Compound, Space group, System, Functional, Remark, Result
V5MoFe2, "I4/mmm, No. 139", -, HSE06, -, DOS near E_F (about ±0.4 eV) 0.400 states/eV per atom; polycrystalline shear modulus in the Voigt-Reuss-Hill approximation 117.1 GPa; isotropic Young's modulus in the Voigt–Reuss–Hill (VRH) scheme 302.8 GPa; elastic stiffness constant C11 488.8 GPa; elastic stiffness constant C12 119.3 GPa; elastic stiffness constant C13 123.6 GPa
(100) LaRuPdSi2 surface, "I-4m2, No. 119", 12.3 Å thick, vdW-DF2, doubtful: it includes the strain energy of another functional's geometry, surface energy 1.2 J/m^2